r²SCAN+rVV10 with HSE06 band edges run on Au(111)–Bi₂O₃(1̄01) interface finished: electron barrier = 2.16 eV
DFT-r2SCAN run on interface between NbC and BeTe(110) finished: interface energy = 1.22 J/m²
HSE06 + SOC run on GaN/InₓGa₁₋ₓN (x = 0.0625) heterojunction, (101̄0) orientation, at the in-plane lattice constant of GaN (remark: this method failed a lab check: barrier for holes) finished: hole barrier from the first layer into the second = -0.0750 eV
r²SCAN+D4 run on monoclinic AsTeSe₂ in C2/c, monoclinic finished: volume = 32.1 Å³/atom
r²SCAN+rVV10 run on cubic LaPd₃(110)/hexagonal TiB₂(101̄1) interface finished: work of separation = 3.29 J/m², shortest distance across = 2.12 Å, contact potential = -0.396 eV
r²SCAN+rVV10 with HSE06 band edges run on cubic CdTe(110)/tetragonal CuInSe₂(110) heterojunction finished: valence offset (film less substrate) = -0.303 eV, conduction offset (film less substrate) = 0.247 eV
r²SCAN+rVV10 run on cubic TmAu(110)/orthorhombic TiSi(001) interface, coincidence cell 3 finished: work of separation = 2.36 J/m², shortest distance across = 2.52 Å, contact potential = -0.409 eV
r²SCAN+rVV10 run on tetragonal NaMgAs(001)/cubic ZnFe₂O₄(100) interface finished: work of separation = 1.45 J/m², shortest distance across = 2.19 Å, interface dipole = -3.17 eV